Calculated properties

Within r²SCAN+rVV10, Cu2SrO2 [I4_1/amd] is found to have a ΔH_f of -1.55 eV atom⁻¹.